{"formula": "zinc-blende GaAs", "sg": "F-43m", "case": "(110) surface, 18.3 Å film", "measured": "electron affinity 4.07 eV (single crystal, (110) face, photoelectric threshold minus gap)", "xc": "PBE+D3(BJ)", "electron affinity (EA) [eV]": 4.3}
{"formula": "B6AsP2Sb3", "sg": "P31m, No. 157", "xc": "rSCAN", "harmonic average of the effective mass of holes over crystal directions [m0]": 0.310, "ΔE_mix vs. P3m1 B2PSb and P3m1 B2AsSb [meV per atom]": -5.198}
{"formula": "HfZrO4 (HZO)", "sg": "Pc, No. 7", "xc": "DFT (LDA)", "remark": "doubtful: it includes the strain energy of another functional's geometry", "ΔE_mix vs. P21/c HfO2 and P21/c ZrO2 [meV per atom]": 0.103}
{"formula": "Sc2InN3", "sg": "P-3m1", "case": "Al substituting for In, 1 in 6", "xc": "SevenNet-l3i5 (machine-learned potential)", "ΔE_sub [eV]": -2.3}
{"formula": "1T-PtSe2", "sg": "P-3m1", "case": "sheet, 3 layers", "xc": "DFT-PBE", "density of states at the Fermi level [states/eV per atom]": 0.162}
{"formula": "MnFe", "sg": "P4/mmm", "case": "(110) surface, 8.6 Å film", "xc": "DFT-PBE", "remark": "doubtful", "D(E) averaged from about 0.2 eV below to about 0.2 eV above EF [states/eV per atom]": 1.847}
{"formula": "Zn2PBr", "sg": "P3m1, No. 156", "case": "point defect As_P, 1 out of 9", "xc": "DFT (r2SCAN)", "lattice parameter a [angstrom]": 3.996, "c-axis lattice parameter [angstrom]": 6.989, "average distance from the dopant site to its 4 nearest neighbors [angstrom]": 2.372, "atomic volume change ΔΩ/Ω0 [%]": 0.773}
{"formula": "PdPtTe4", "sg": "P21/c, No. 14", "xc": "PET-MAD-S 1.6 (machine-learned potential)", "bulk elastic modulus [GPa]": 75}